compound & symmetry & case & method & remark & result & measured \\
\hline
phosphorus trifluoride & Ama2, orthorhombic & under 2 GPa & HSE06+D3 & doubtful & directionally averaged hole effective mass (harmonic mean) 5.480 m_e & - \\
HgMg2Sn2Te5 & Cm, monoclinic & - & GGA-PBEsol & - & D_calc 6.617 g/cm^3; mean NN distance 2.982 Å; unit-cell parameter a 13.62 Å; lattice parameter b 6.065 Å; c 9.622 Å; lattice parameter β (conventional cell) 134.8 ° & - \\
europium oxybromide & P4/nmm, tetragonal & - & rev-vdW-DF2 & - & unit-cell parameter a 3.937 Å; c 7.844 Å; D_calc 6.771 g/cm^3; mean NN distance 2.597 Å; distance from europium to the closest atom in its first coordination shell 2.301 Å; maximum first-shell bond length around europium 2.301 Å & a = 3.908 Å (PbFCl type), density = 6.67 g/cm³ \\
O12Rh2Y5 & C2/m, monoclinic & under 4 GPa & MACE-MPA-0 (machine-learned potential) & - & average volume per atom 13.1 Å^3/atom & - \\
Sc3Ni2Ag3 & P-62m & - & LDA & - & average volume per atom 16.1 Å^3/atom & - \\
CoPt3 & Cmmm & - & GGA-PBEsol & - & wavenumber of the lowest-lying optical phonon at the Brillouin zone centre (negative if imaginary) 69.45 cm⁻¹ & - \\
AlGaIn8P6Sb4 & C2, monoclinic & - & GGA-PBEsol & - & formation enthalpy -0.14 eV/atom & - \\
Cu5Rh & P2/m, monoclinic & - & GGA-PBEsol & - & average volume per atom 11.8 Å^3/atom & - \\